crystal; system; theory; remark; result
gas-phase silylation MnCp2 + SiH4 → Mn(SiH3)Cp + CpH; -; ωB97M-V//ωB97X-D3(BJ); "not checked against measurements; a ground state's spin is unsure"; activation enthalpy at 298 K (from separated reactants, sextet path) 145.8 kJ/mol
gas-phase ligand exchange between MoI4 and SiCl4 to form MoClI3 and SiCl3I; -; r2SCAN-D4//ωB97X-D3(BJ); not checked against measurements; activation enthalpy at 298 K (from separated reactants, triplet path) 111.7 kJ/mol
gas-phase ligand exchange Cu(iPr-amd) + SiH(CH3)3 → CuH + Si(CH3)3(N(C(CH3)(NCH(CH3)2))(CH(CH3)2)); iPr-amd: N,N'-diisopropylacetamidinate; PW6B95-D3(BJ)//ωB97X-D3(BJ); "not checked against measurements; the saddle lies below the separated products"; activation enthalpy at 298 K (from separated reactants, singlet path) 5.5 kJ/mol
gas-phase reaction TaH3(CH3O)2 + H2 → TaH4(CH3O) + CH3OH; -; ωB97M-V//ωB97X-D3(BJ); "this method missed its lab check on activation energies; the saddle lies below the separated products"; activation enthalpy at 298 K (from separated reactants, singlet path) 142.7 kJ/mol
gas-phase reaction SiF3CH3 + HF → SiF4 + CH4; -; PW6B95-D3(BJ)//ωB97X-D3(BJ); the same calculation in ωB97M-V missed its lab check on activation energies; activation enthalpy at 298 K (from separated reactants, singlet path) 141.2 kJ/mol
the gas-phase oxidative addition IrCl(CO)3 + SiH2Cl2 → Ir(SiH2Cl)Cl2(CO)3; -; r2SCAN-D4//ωB97X-D3(BJ); the same calculation in ωB97M-V missed its lab check on activation energies; activation enthalpy at 298 K (from separated reactants, singlet path) 94.2 kJ/mol
oxidative addition IrH(PF3)3(g) + CH4(g) → IrH2(CH3)(PF3)3(g); -; PW6B95-D3(BJ)//ωB97X-D3(BJ); the same calculation in ωB97M-V missed its lab check on activation energies; activation enthalpy at 298 K (from separated reactants, singlet path) 62.7 kJ/mol
the gas-phase oxidative addition IrCp + H2O → IrHCp(OH); -; ωB97M-V//ωB97X-D3(BJ); "this method missed its lab check on activation energies; strong spin-orbit coupling is left out"; activation enthalpy at 298 K (from separated reactants, singlet path) -51.1 kJ/mol